| Formula | Case | Functional | Remark | Absorption energy of N relative to NH3(g) − 3/2 H2(g) (negative = exothermic) [eV] | Energy relative to the adsorbed state N* [eV] |
|---|---|---|---|---|---|
| subsurface interstitial N under the ferromagnetic Co(0001) surface | 2.1 N atoms/nm², lowest-energy site 2.15–4.3 Å below the surface | BEEF-vdW on rescaled rev-vdW-DF2 geometries | the same calculation in rev-vdW-DF2 missed its lab check on pure metals | 1.72 | 1.09 |